Calculated properties

MoP (P-6m2), free-standing 3.02 nm thick (0001) film, 19 atomic layers, both faces Mo-terminated, with 5.5 F atoms/nm² adsorbed in an ordered layer on the top face; RPBE on rescaled r²SCAN geometries (remark: not checked against measurements); adsorption energy per F atom (against ½ F2, negative if bound, without zero-point energy) -3.75 eV